crystal; space group; case; method; remark; result
Al1 Ca6 Zn1; I4/mmm, #139; (100) surface, 10.5 Å thick film; HSE06; -; theoretical band gap Eg 0.00 eV
Cr2 O4 Ti1; C2/c, #15; neutral titanium-on-chromium antisite, supercell of 28 atoms; HSE06; -; "average outward relaxation of the first-neighbor shell around the defect 0.022 angstrom; maximum displacement of a host atom from its unrelaxed position 0.068 angstrom"
Al1 La14 Sn1; P4/mmm, #123; neutral vacancy on the lanthanum sublattice (site 2 of 5), supercell size: 32 atoms, reference: pure elements; r²SCAN+SOC; doubtful: it includes the strain energy of another functional's geometry; defect formation energy 1.28 eV
NbPt9Ga2; P4/mmm; -; r²SCAN+SOC; -; DOS within ~0.4 eV of EF 0.428 states/eV per atom
aluminium monoxycarbide; P-4m2, #115; germanium incorporated on the carbon sublattice, 1/8 substitution; revM06; -; "theoretical maximum gap around the Fermi energy 2.600 eV; theoretical highest occupied to lowest unoccupied eigenvalue gap 2.600 eV"
As3 Ga5 In3 P5; Pmm2, #25; neutral vacancy on the arsenic sublattice (next to 2 Ga and 2 In), supercell of 32 atoms; PBEsol; doubtful; "net spin magnetic moment per cell 0.333 μB; largest local spin magnetic moment μ_spin 0.029 μB"
As2 Si1 Sr1; I-42d, #122; -; HSE06; -; cell volume per atom 25.4 Å³/atom
lithium indium pyrophosphate; P21, #4; sodium incorporated on the lithium sublattice, 1/6 substitution; PBEsol+D3(BJ); doubtful: it includes the strain energy of another functional's geometry; substitution energy 0.14 eV
Pd2AsTe; P21/c; (010) surface, 12.9 Å film; r2SCAN; -; theoretical band gap Eg 0.00 eV
MgAg2Cu; I4/mmm; (100) surface, 4.0 Å film; PBEsol; doubtful; DOS within ~0.2 eV of EF 0.479 states/eV per atom
Al1 Ga3 N2 Sb2; P1, #1; neutral antimony-on-gallium antisite (site 6 of 6), supercell size: 32 atoms, reference: pure elements; PET-OMat-S (machine-learned potential); -; defect formation energy 1.59 eV
P1 S1 Y1 Zn1; R-3m, #166; nanosheet, 1-layer; rev-vdW-DF2; -; E_vac − E_VBM 6.45 eV
BaNi3; R-3m; (10-10) surface, 11.7 Å film; r2SCAN; -; DOS within ~0.2 eV of EF 0.994 states/eV per atom
Ge2 Mn3 Si1 Zr3; -; film, in (10-10) orientation,, around 11 Å in thickness, indices relative to the ordered structure's axes, outermost Ge exchanged for Pb; r2SCAN; -; net magnetization 0.80 μB per atom
Ge2 Pt2 Y1; P4/nmm, #129; -; PBEsol; -; E_form -0.91 eV atom⁻¹
Cu3 Mg3 Y1; P63/m, #176; (0001) surface, 10.9 Å thick film; HSE06; doubtful: it includes the strain energy of another functional's geometry; surface formation energy 1.05 J/m2